Relaxed structures from a DFT study of Sn on Hf's site next to Y on Hf's site in HfO2 (P21/c)

They can include metastable forms and reference structures, such as a clean host or a free molecule. Learned potentials proposed many of the starting structures, and made any amorphous part.

A periodic cell (Hf46O96SnY, net moment 1 μB), relaxed in r2SCAN:
144
Lattice="-4.2421 10.3633 -5.2226 4.2421 10.3633 5.2226 11.0983 -5.1817 -5.2226" pbc="T T T"
Hf 7.738 7.572 -9.025
O 6 6.608 -8.134
O 6.633 4.06 -7.701
O 6.651 9.154 -7.736
O 8.122 6.83 -7.102
O 8.468 1.756 -7.004
O 3.363 6.93 -7.002
Hf 5.07 2.801 -6.749
Hf -0.031 7.975 -6.749
Hf 5.1 8.018 -6.729
Hf 7.301 0.223 -6.307
Hf 2.199 5.403 -6.311
Hf 2.185 10.578 -6.298
Hf 7.302 10.598 -6.298
Sn 7.337 5.249 -6.148
O 9.021 -0.853 -6.042
O 3.925 4.326 -6.034
O 9.108 4.322 -6.011
O -1.188 9.493 -6.048
O 3.919 9.519 -6.039
O 8.987 9.583 -5.989
O 10.858 -3.853 -5.385
O 5.763 6.465 -5.39
O 5.726 1.334 -5.328
O 10.85 1.32 -5.337
O 0.628 6.517 -5.332
O 0.617 11.699 -5.337
O 5.717 11.709 -5.323
O 10.851 11.701 -5.333
O 10.909 6.43 -5.247
O 6.239 3.811 -5.098
O 1.117 9.025 -5.109
O 6.213 9.014 -5.103
O 8.037 0.848 -4.392
O 2.931 6.035 -4.398
O 8.092 6.044 -4.375
O -2.174 11.221 -4.429
O 2.923 11.213 -4.397
O 8.016 11.239 -4.364
Hf 9.751 15.301 -4.175
Hf 9.777 -0.199 -4.135
Hf 4.637 4.963 -4.128
Hf 9.841 4.954 -4.089
Hf -0.449 10.135 -4.137
Hf 4.649 10.154 -4.127
Hf 9.76 10.163 -4.138
Hf 6.882 2.355 -3.672
Hf 12.006 2.358 -3.697
Hf 1.761 7.561 -3.696
Hf 6.887 7.563 -3.697
Hf 11.991 7.558 -3.7
Hf 1.749 12.738 -3.689
Hf 6.851 12.744 -3.693
Hf 12.01 12.732 -3.706
O -1.68 13.818 -3.511
O 8.594 -1.722 -3.423
O 3.496 3.433 -3.441
O 8.6 3.446 -3.423
O -1.626 8.639 -3.413
O 3.493 8.625 -3.432
O 8.604 8.628 -3.421
O 3.5 13.796 -3.435
O 8.606 13.802 -3.431
O 5.302 1.247 -2.715
O 10.404 1.287 -2.73
O 0.189 6.429 -2.724
O 5.307 6.441 -2.748
O 10.412 6.448 -2.687
O 0.238 11.542 -2.74
O 5.296 11.617 -2.715
O 10.419 11.665 -2.723
O 5.3 16.797 -2.718
O 5.79 -1.26 -2.493
O 0.692 3.926 -2.515
O 5.795 3.928 -2.506
O 10.921 3.938 -2.489
O 0.697 9.069 -2.488
O 5.801 9.108 -2.5
O 10.896 9.126 -2.481
O 0.714 14.312 -2.548
O 5.797 14.297 -2.496
O 2.498 1.734 -1.799
O 7.604 1.736 -1.776
O 12.713 1.751 -1.785
O 2.504 6.913 -1.8
O 7.601 6.927 -1.785
O 12.725 6.916 -1.795
O 2.496 12.102 -1.782
O 7.592 12.115 -1.773
O 2.487 17.262 -1.798
Hf -0.898 2.82 -1.546
Hf 4.227 2.804 -1.525
Hf 9.336 2.809 -1.521
Hf -0.866 7.969 -1.52
Hf 4.232 7.984 -1.525
Hf 9.335 7.997 -1.512
Y -0.96 13.1 -1.501
Hf 4.219 13.171 -1.521
Hf 1.337 0.213 -1.107
Hf 1.337 5.397 -1.1
Hf 6.439 5.394 -1.092
Hf 11.545 5.412 -1.081
Hf 1.344 10.567 -1.08
Hf 6.434 10.575 -1.084
Hf 1.301 15.733 -1.095
O 3.064 4.332 -0.845
O 8.172 4.334 -0.821
O 13.272 4.32 -0.822
O 3.07 9.498 -0.818
O 8.17 9.519 -0.818
O 3.051 14.691 -0.818
O 4.869 6.51 -0.119
O 9.98 6.523 -0.093
O 4.873 11.7 -0.115
O 5.364 3.836 0.092
O 0.221 3.86 0.072
O 10.476 3.853 0.114
O 0.273 8.994 0.123
O 5.373 9.02 0.109
O 10.471 9.03 0.124
O 5.363 14.211 0.106
O 0.246 19.382 0.115
O 0.272 14.24 0.164
O 2.065 6.039 0.805
O 7.17 6.029 0.817
O 12.289 6.05 0.82
O 2.107 11.238 0.821
O 7.167 11.208 0.827
O 2.072 16.425 0.816
Hf 3.791 4.944 1.086
Hf 8.894 4.962 1.092
Hf 3.799 10.144 1.089
Hf 8.894 10.145 1.094
Hf 3.792 15.33 1.077
Hf 5.999 7.543 1.523
Hf 11.102 7.565 1.538
Hf 6.001 12.736 1.516
O 2.624 8.63 1.796
O 7.733 8.614 1.787
O 2.62 13.821 1.791
O 4.411 6.44 2.497
O 4.441 11.618 2.487
O 4.932 9.101 2.723
Hf 3.359 7.978 3.694

A periodic cell (Hf46O96SnY, charge -1), relaxed in r2SCAN:
144
Lattice="-4.2421 10.3633 -5.2226 4.2421 10.3633 5.2226 11.0983 -5.1817 -5.2226" pbc="T T T"
Hf 7.72 7.531 -8.939
O 6.028 6.509 -8.056
O 6.661 3.99 -7.705
O 6.652 9.133 -7.733
O 8.311 6.845 -7.064
O 8.481 1.733 -7.021
O 3.349 6.927 -7.01
Hf 5.113 7.971 -6.771
Hf 5.084 2.812 -6.75
Hf -0.029 7.979 -6.749
Hf 7.304 0.225 -6.31
Hf 2.197 5.405 -6.31
Hf 2.203 10.571 -6.304
Hf 7.306 10.589 -6.298
Sn 7.334 5.32 -6.239
O 9.021 -0.859 -6.041
O 3.925 4.329 -6.036
O 9.08 4.302 -6.007
O -1.188 9.493 -6.047
O 3.925 9.499 -6.04
O 9.011 9.609 -5.998
O 10.86 -3.852 -5.366
O 5.761 6.477 -5.364
O 5.727 1.34 -5.332
O 10.85 1.321 -5.336
O 0.629 6.519 -5.331
O 0.627 11.694 -5.344
O 5.723 11.706 -5.326
O 10.854 11.714 -5.328
O 10.925 6.43 -5.244
O 6.247 3.834 -5.116
O 1.12 9.024 -5.106
O 6.226 9.009 -5.113
O 8.045 0.868 -4.412
O 2.937 6.038 -4.4
O 8.077 6.035 -4.383
O -2.172 11.214 -4.424
O 2.938 11.214 -4.407
O 8.018 11.237 -4.362
Hf 9.771 -0.215 -4.135
Hf 4.653 4.965 -4.135
Hf 9.82 4.959 -4.105
Hf -0.447 10.137 -4.135
Hf 4.659 10.141 -4.142
Hf 9.765 10.162 -4.138
Hf 9.756 15.356 -4.138
Hf 6.885 2.368 -3.69
Hf 12 2.361 -3.695
Hf 1.762 7.557 -3.692
Hf 6.889 7.554 -3.706
Hf 11.997 7.558 -3.694
Hf 1.761 12.738 -3.697
Hf 6.863 12.749 -3.692
Hf 11.999 12.744 -3.704
O -1.677 13.825 -3.513
O 8.563 -1.698 -3.425
O 3.5 3.435 -3.444
O 8.602 3.445 -3.417
O -1.622 8.638 -3.415
O 3.49 8.628 -3.426
O 8.608 8.625 -3.43
O 3.512 13.794 -3.438
O 8.606 13.817 -3.425
O 5.308 1.252 -2.725
O 10.407 1.272 -2.729
O 0.194 6.423 -2.722
O 5.304 6.44 -2.74
O 10.412 6.448 -2.693
O 0.265 11.542 -2.749
O 5.301 11.616 -2.719
O 10.417 11.651 -2.722
O 5.291 16.798 -2.719
O 0.75 14.326 -2.561
O 5.78 -1.256 -2.493
O 0.697 3.922 -2.504
O 5.799 3.93 -2.511
O 10.914 3.935 -2.493
O 0.696 9.068 -2.484
O 5.801 9.107 -2.503
O 10.899 9.119 -2.479
O 5.8 14.299 -2.494
O 2.505 1.731 -1.8
O 7.609 1.731 -1.789
O 12.704 1.765 -1.778
O 2.504 6.911 -1.795
O 7.6 6.925 -1.789
O 12.726 6.921 -1.79
O 2.506 12.101 -1.783
O 7.597 12.116 -1.775
O 2.491 17.265 -1.801
Hf -0.887 2.817 -1.527
Hf 4.232 2.803 -1.528
Hf 9.338 2.807 -1.523
Hf -0.877 7.974 -1.517
Hf 4.233 7.983 -1.525
Hf 9.335 7.996 -1.517
Y -0.921 13.113 -1.503
Hf 4.223 13.172 -1.522
Hf 1.333 0.216 -1.092
Hf 1.333 5.391 -1.087
Hf 6.438 5.396 -1.092
Hf 11.546 5.411 -1.082
Hf 1.348 10.566 -1.079
Hf 6.436 10.58 -1.091
Hf 1.305 15.743 -1.094
O 3.07 4.336 -0.848
O 8.167 4.329 -0.821
O 13.275 4.341 -0.826
O 3.072 9.496 -0.813
O 8.168 9.519 -0.823
O 3.057 14.693 -0.819
O 4.871 6.513 -0.118
O 9.958 6.527 -0.103
O 4.876 11.701 -0.114
O 0.223 3.849 0.093
O 5.367 3.833 0.084
O 10.472 3.851 0.111
O 0.269 8.997 0.121
O 5.374 9.022 0.11
O 10.465 9.035 0.121
O 5.364 14.212 0.112
O 0.243 19.398 0.119
O 0.291 14.252 0.175
O 2.067 6.046 0.81
O 7.167 6.028 0.818
O 12.252 6.041 0.812
O 2.119 11.242 0.822
O 7.168 11.211 0.823
O 2.079 16.432 0.809
Hf 3.785 4.934 1.091
Hf 8.898 4.966 1.088
Hf 3.803 10.143 1.094
Hf 8.894 10.147 1.092
Hf 3.787 15.331 1.082
Hf 5.993 7.541 1.526
Hf 11.104 7.566 1.531
Hf 6.004 12.737 1.52
O 2.622 8.634 1.797
O 7.727 8.619 1.786
O 2.627 13.822 1.799
O 4.406 6.444 2.502
O 4.443 11.618 2.495
O 4.931 9.104 2.727
Hf 3.348 7.996 3.707

A periodic cell (Hf46O96SnY, charge +1, net moment 2 μB), relaxed in HSEsol:
144
Lattice="-4.2175 10.3054 -5.1754 4.2175 10.3054 5.1754 11.0328 -5.1527 -5.1754" pbc="T T T"
Hf 7.694 7.558 -8.958
O 6.061 6.563 -8.012
O 6.6 9.127 -7.675
O 6.6 4.02 -7.627
O 8.03 6.805 -7.028
O 8.42 1.758 -6.931
O 3.353 6.892 -6.939
Hf 5.037 2.794 -6.676
Hf -0.024 7.934 -6.693
Hf 5.066 7.972 -6.675
Hf 2.182 5.373 -6.251
Hf 7.263 0.227 -6.232
Hf 2.173 10.517 -6.245
Hf 7.129 10.59 -6.248
Sn 7.284 5.205 -6.086
O 8.968 -0.847 -5.987
O 3.905 4.313 -5.979
O 9.061 4.32 -5.971
O -1.179 9.448 -5.993
O 3.914 9.485 -5.99
O 8.836 9.439 -5.891
O 10.794 -3.834 -5.326
O 5.696 1.333 -5.268
O 10.791 1.312 -5.275
O 5.731 6.438 -5.32
O 0.622 6.482 -5.278
O 0.622 11.637 -5.283
O 10.768 11.615 -5.276
O 5.658 11.667 -5.263
O 10.859 6.386 -5.199
O 6.193 3.795 -5.051
O 1.112 8.975 -5.076
O 6.182 8.983 -5.072
O 2.905 5.996 -4.357
O -2.148 11.188 -4.384
O 7.973 11.182 -4.356
O 7.984 0.845 -4.344
O 8.043 6.005 -4.343
O 2.897 11.136 -4.348
Hf 9.706 -0.2 -4.104
Hf 4.604 4.941 -4.086
Hf 9.784 4.927 -4.057
Hf -0.437 10.081 -4.11
Hf 4.608 10.095 -4.076
Hf 9.709 15.215 -4.133
Hf 9.744 10.16 -4.042
Hf 11.934 2.338 -3.669
Hf 1.746 7.517 -3.663
Hf 6.832 7.517 -3.68
Hf 11.922 7.514 -3.671
Hf 1.753 12.673 -3.661
Hf 11.953 12.676 -3.659
Hf 6.83 2.348 -3.633
Hf 6.818 12.684 -3.649
O 8.567 8.586 -3.491
O 8.55 -1.72 -3.394
O 3.477 3.41 -3.41
O 8.547 3.432 -3.397
O -1.608 8.591 -3.386
O 3.475 8.566 -3.405
O 3.491 13.715 -3.413
O 8.566 13.723 -3.394
O -1.695 13.795 -3.4
O 5.272 1.237 -2.685
O 10.328 1.298 -2.688
O 0.187 6.395 -2.691
O 5.279 6.405 -2.711
O 10.355 6.414 -2.665
O 0.245 11.477 -2.713
O 5.272 11.55 -2.683
O 10.367 11.606 -2.675
O 5.279 16.706 -2.687
O 5.76 -1.251 -2.482
O 0.68 3.903 -2.503
O 5.755 3.91 -2.484
O 10.862 3.908 -2.468
O 0.694 9.021 -2.477
O 5.765 9.051 -2.49
O 10.82 9.087 -2.467
O 0.704 14.221 -2.522
O 5.763 14.217 -2.477
O 12.684 1.622 -1.785
O 2.482 1.726 -1.787
O 2.492 6.87 -1.79
O 7.562 6.911 -1.791
O 12.646 6.878 -1.783
O 2.479 12.04 -1.764
O 7.549 12.05 -1.76
O 2.473 17.176 -1.776
O 7.546 1.748 -1.749
Hf -0.893 2.799 -1.539
Hf 4.205 2.785 -1.513
Hf 9.256 2.827 -1.51
Hf -0.856 7.926 -1.505
Hf 4.211 7.932 -1.513
Hf 9.294 7.939 -1.505
Y -0.897 12.969 -1.509
Hf 4.2 13.092 -1.507
Hf 1.332 0.216 -1.095
Hf 1.329 5.366 -1.092
Hf 6.399 5.375 -1.084
Hf 11.484 5.375 -1.064
Hf 1.352 10.494 -1.07
Hf 6.398 10.51 -1.076
Hf 1.307 15.645 -1.084
O 3.033 4.287 -0.814
O 8.129 4.346 -0.821
O 13.188 4.264 -0.801
O 3.059 9.44 -0.805
O 8.14 9.473 -0.846
O 3.035 14.61 -0.813
O 4.842 6.475 -0.11
O 9.932 6.495 -0.094
O 4.846 11.63 -0.106
O 0.215 3.842 0.059
O 5.333 3.824 0.087
O 10.409 3.839 0.11
O 0.27 8.938 0.114
O 5.342 8.969 0.102
O 10.41 8.979 0.11
O 5.327 14.131 0.097
O 0.219 14.168 0.143
O 0.248 19.267 0.109
O 2.064 6.019 0.779
O 7.128 6 0.807
O 12.235 6.012 0.815
O 7.126 11.137 0.812
O 2.094 11.167 0.817
O 2.044 16.322 0.814
Hf 3.776 4.926 1.074
Hf 8.847 4.946 1.086
Hf 3.78 10.086 1.083
Hf 8.847 10.09 1.075
Hf 3.772 15.246 1.067
Hf 5.97 7.507 1.511
Hf 11.051 7.527 1.523
Hf 5.967 12.663 1.5
O 2.598 8.576 1.8
O 7.694 8.564 1.764
O 2.597 13.743 1.769
O 4.4 6.399 2.484
O 4.417 11.551 2.472
O 4.896 9.049 2.697
Hf 3.349 7.927 3.659

A periodic cell (Hf46O96SnY, net moment 1 μB), relaxed in HSEsol:
144
Lattice="-4.2175 10.3054 -5.1754 4.2175 10.3054 5.1754 11.0328 -5.1527 -5.1754" pbc="T T T"
Hf 7.692 7.552 -8.969
O 6.059 6.55 -8.006
O 6.618 9.105 -7.683
O 6.597 4.008 -7.629
O 8.015 6.799 -7.035
O 8.412 1.753 -6.935
O 3.356 6.891 -6.936
Hf 5.039 2.778 -6.687
Hf -0.028 7.93 -6.691
Hf 5.08 7.974 -6.673
Hf 2.187 5.371 -6.253
Hf 7.253 0.218 -6.248
Hf 2.173 10.516 -6.239
Hf 7.257 10.538 -6.243
Sn 7.274 5.201 -6.088
O 8.97 -0.842 -5.994
O 3.909 4.31 -5.984
O 9.051 4.317 -5.973
O -1.174 9.455 -6.003
O 3.905 9.473 -5.988
O 8.939 9.53 -5.946
O 10.792 -3.826 -5.33
O 5.691 1.326 -5.27
O 10.788 1.318 -5.284
O 5.727 6.426 -5.32
O 0.628 6.483 -5.279
O 0.616 11.634 -5.28
O 5.687 11.644 -5.269
O 10.788 11.638 -5.275
O 10.839 6.402 -5.199
O 6.193 3.784 -5.052
O 1.107 8.974 -5.071
O 6.179 8.964 -5.067
O 7.982 0.84 -4.352
O -2.17 11.153 -4.38
O 2.903 5.989 -4.35
O 8.036 6.003 -4.341
O 2.9 11.139 -4.349
O 7.963 11.164 -4.322
Hf 9.711 -0.196 -4.101
Hf 4.607 4.938 -4.087
Hf 9.779 4.931 -4.056
Hf -0.448 10.082 -4.102
Hf 4.624 10.098 -4.092
Hf 9.701 10.103 -4.102
Hf 9.708 15.218 -4.132
Hf 11.93 2.349 -3.664
Hf 1.748 7.523 -3.662
Hf 6.842 7.519 -3.662
Hf 11.915 7.518 -3.667
Hf 1.738 12.669 -3.653
Hf 6.813 12.675 -3.659
Hf 11.933 12.661 -3.666
Hf 6.838 2.342 -3.634
O -1.658 13.727 -3.482
O 8.55 -1.714 -3.391
O 3.481 3.401 -3.415
O 8.553 3.422 -3.398
O -1.613 8.579 -3.392
O 3.48 8.565 -3.409
O 8.558 8.566 -3.398
O 3.486 13.71 -3.411
O 8.566 13.715 -3.407
O 5.272 1.238 -2.68
O 10.343 1.279 -2.699
O 0.189 6.395 -2.694
O 5.275 6.403 -2.708
O 10.352 6.408 -2.657
O 0.234 11.481 -2.708
O 5.267 11.552 -2.685
O 10.356 11.587 -2.688
O 5.279 16.705 -2.684
O 5.756 -1.252 -2.477
O 0.684 3.908 -2.504
O 5.756 3.906 -2.486
O 10.857 3.915 -2.472
O 0.687 9.023 -2.476
O 5.764 9.057 -2.486
O 10.829 9.069 -2.467
O 0.703 14.231 -2.526
O 5.762 14.218 -2.482
O 2.471 1.739 -1.773
O 7.556 1.735 -1.753
O 12.632 1.75 -1.764
O 2.481 6.889 -1.776
O 7.551 6.893 -1.765
O 12.644 6.885 -1.776
O 2.473 12.046 -1.76
O 7.539 12.055 -1.753
O 2.467 17.179 -1.774
Hf -0.896 2.803 -1.541
Hf 4.201 2.787 -1.511
Hf 9.283 2.794 -1.509
Hf -0.866 7.926 -1.51
Hf 4.208 7.938 -1.513
Hf 9.282 7.947 -1.5
Y -0.945 13.035 -1.491
Hf 4.195 13.096 -1.511
Hf 1.327 0.21 -1.096
Hf 1.326 5.371 -1.092
Hf 6.4 5.362 -1.077
Hf 11.481 5.379 -1.065
Hf 1.331 10.508 -1.07
Hf 6.395 10.513 -1.073
Hf 1.294 15.647 -1.081
O 3.05 4.32 -0.843
O 8.131 4.321 -0.818
O 13.205 4.304 -0.813
O 3.056 9.457 -0.819
O 8.127 9.473 -0.817
O 3.041 14.621 -0.82
O 4.841 6.475 -0.107
O 9.931 6.486 -0.084
O 4.845 11.634 -0.108
O 0.216 3.846 0.053
O 5.329 3.816 0.087
O 10.414 3.832 0.107
O 0.261 8.948 0.112
O 5.337 8.969 0.101
O 10.408 8.979 0.115
O 5.33 14.131 0.095
O 0.246 19.276 0.109
O 0.266 14.159 0.152
O 2.044 5.995 0.805
O 7.123 5.987 0.818
O 12.232 6.012 0.822
O 7.117 11.134 0.827
O 2.082 11.163 0.818
O 2.052 16.321 0.815
Hf 3.769 4.921 1.075
Hf 8.846 4.939 1.081
Hf 3.775 10.089 1.076
Hf 8.844 10.088 1.082
Hf 3.771 15.248 1.063
Hf 5.963 7.503 1.513
Hf 11.052 7.527 1.527
Hf 5.964 12.667 1.502
O 2.613 8.573 1.774
O 7.693 8.556 1.765
O 2.609 13.734 1.763
O 4.389 6.403 2.484
O 4.415 11.552 2.47
O 4.899 9.052 2.691
Hf 3.339 7.932 3.659

A periodic cell (Hf46O96SnY, charge -1), relaxed in HSEsol:
144
Lattice="-4.2175 10.3054 -5.1754 4.2175 10.3054 5.1754 11.0328 -5.1527 -5.1754" pbc="T T T"
Hf 7.672 7.492 -8.856
O 5.997 6.468 -7.972
O 6.612 9.082 -7.67
O 6.623 3.971 -7.639
O 8.255 6.818 -6.988
O 8.424 1.735 -6.949
O 3.323 6.9 -6.938
Hf 5.057 2.796 -6.69
Hf -0.028 7.933 -6.689
Hf 5.083 7.925 -6.711
Hf 7.259 0.221 -6.251
Hf 2.183 5.373 -6.25
Sn 7.29 5.293 -6.185
Hf 2.188 10.511 -6.246
Hf 7.262 10.526 -6.239
O 8.976 -0.843 -5.994
O 3.908 4.316 -5.989
O 9.026 4.291 -5.964
O -1.174 9.453 -6
O 3.91 9.458 -5.993
O 8.968 9.564 -5.954
O 10.796 -3.829 -5.31
O 5.696 1.334 -5.275
O 10.788 1.316 -5.279
O 5.731 6.44 -5.309
O 0.627 6.483 -5.275
O 0.625 11.63 -5.288
O 5.693 11.641 -5.27
O 10.792 11.65 -5.271
O 10.859 6.398 -5.192
O 6.209 3.814 -5.078
O 1.112 8.972 -5.069
O 6.187 8.958 -5.075
O 7.99 0.851 -4.364
O 2.912 5.992 -4.353
O -2.167 11.14 -4.376
O 2.914 11.141 -4.359
O 8.018 5.987 -4.335
O 7.963 11.158 -4.315
Hf 9.714 -0.212 -4.099
Hf 4.629 4.938 -4.1
Hf 9.759 4.934 -4.071
Hf -0.443 10.084 -4.099
Hf 4.633 10.087 -4.106
Hf 9.709 10.106 -4.102
Hf 9.701 15.271 -4.102
Hf 6.842 2.357 -3.656
Hf 11.927 2.351 -3.66
Hf 1.75 7.516 -3.657
Hf 6.847 7.513 -3.672
Hf 11.923 7.518 -3.66
Hf 1.749 12.668 -3.661
Hf 6.823 12.679 -3.656
Hf 11.926 12.675 -3.667
O -1.661 13.735 -3.487
O 8.521 -1.701 -3.402
O 3.487 3.404 -3.421
O 8.56 3.413 -3.395
O -1.605 8.578 -3.393
O 3.477 8.568 -3.403
O 8.565 8.564 -3.408
O 3.497 13.706 -3.414
O 8.566 13.725 -3.403
O 5.278 1.244 -2.692
O 10.348 1.262 -2.696
O 0.194 6.387 -2.689
O 5.274 6.403 -2.708
O 10.352 6.41 -2.662
O 0.264 11.478 -2.716
O 5.273 11.551 -2.687
O 10.358 11.583 -2.689
O 5.262 16.703 -2.687
O 5.744 -1.248 -2.479
O 0.69 3.901 -2.489
O 5.763 3.908 -2.496
O 10.849 3.912 -2.478
O 0.689 9.02 -2.47
O 5.765 9.057 -2.489
O 10.833 9.068 -2.464
O 0.74 14.244 -2.542
O 5.764 14.22 -2.48
O 2.482 1.733 -1.776
O 7.557 1.733 -1.765
O 12.622 1.766 -1.754
O 2.482 6.884 -1.772
O 7.548 6.898 -1.765
O 12.644 6.893 -1.766
O 2.486 12.043 -1.761
O 7.546 12.06 -1.751
O 2.469 17.18 -1.777
Hf -0.881 2.799 -1.516
Hf 4.207 2.786 -1.516
Hf 9.284 2.789 -1.511
Hf -0.872 7.93 -1.505
Hf 4.209 7.937 -1.513
Hf 9.281 7.949 -1.505
Y -0.917 13.04 -1.492
Hf 4.2 13.097 -1.51
Hf 1.324 0.213 -1.08
Hf 1.324 5.36 -1.075
Hf 6.399 5.364 -1.08
Hf 11.477 5.377 -1.07
Hf 1.337 10.507 -1.067
Hf 6.398 10.519 -1.079
Hf 1.296 15.653 -1.081
O 3.059 4.324 -0.848
O 8.127 4.316 -0.822
O 13.204 4.328 -0.826
O 3.06 9.454 -0.813
O 8.128 9.478 -0.823
O 3.046 14.622 -0.82
O 4.844 6.478 -0.108
O 9.903 6.491 -0.095
O 4.849 11.636 -0.105
O 0.22 3.827 0.085
O 5.333 3.812 0.077
O 10.409 3.828 0.103
O 0.262 8.948 0.111
O 5.341 8.971 0.101
O 10.402 8.983 0.112
O 5.33 14.131 0.103
O 0.239 19.289 0.111
O 0.287 14.171 0.166
O 2.047 6.001 0.81
O 7.119 5.984 0.817
O 12.174 5.994 0.814
O 7.119 11.137 0.823
O 2.098 11.169 0.821
O 2.06 16.329 0.81
Hf 3.764 4.909 1.08
Hf 8.847 4.94 1.077
Hf 3.782 10.088 1.081
Hf 8.844 10.092 1.08
Hf 3.766 15.247 1.071
Hf 5.957 7.501 1.514
Hf 11.039 7.524 1.519
Hf 5.968 12.668 1.508
O 2.613 8.574 1.773
O 7.689 8.56 1.762
O 2.618 13.732 1.775
O 4.384 6.407 2.488
O 4.419 11.553 2.48
O 4.9 9.053 2.694
Hf 3.33 7.949 3.671
